Simulation summary

crystal & symmetry & system & method & theoretical electronic band gap [eV] \\
\hline
Ca2TiNbO6 & P4/mmm & - & revTPSS & 0.00 \\
In$_5$Sb$_4$Bi & Imm2, orthorhombic & - & DFT-PBE & 0.00 \\
Ca2Cd2AlAs & P-6 & -0.5% biaxial strain in the (0001) plane & DFT-PBEsol & 0.00 \\
fluorite-type scandium dihydride & Fm$\bar{3}$m, cubic & - & WC & 0.00 \\